DFT results

Task: estimate the r2SCAN result for ordered Al0.5In0.25Ga0.25P0.25Sb0.75 in Amm2, orthorhombic.
Answer: volume per atom 28.3 Å^3/atom